Calculated properties

| formula | symmetry | theory | minimum first-shell distance around S [Å] | longest S–neighbour distance in the first coordination sphere [Å] |
|---|---|---|---|---|
| monoclinic dialuminum trisulfide | #12 | r2SCAN+D3(BJ) | 2.169 | 2.302 |
| Al4Se3S3 | Cm | r2SCAN+D3(BJ) | 2.201 | 2.371 |
| Mg6SSe2Te3 | Pm | r2SCAN meta-GGA | 2.482 | 2.532 |
| monoclinic Ta2SrS5O | #8 | r2SCAN meta-GGA | 2.419 | 2.506 |
| Ag2CdSnSTe3 | Cm | r2SCAN meta-GGA | 2.468 | 2.604 |
| monoclinic Pt2TiS3Se3 | #8 | r2SCAN+D3(BJ) | 2.329 | 2.519 |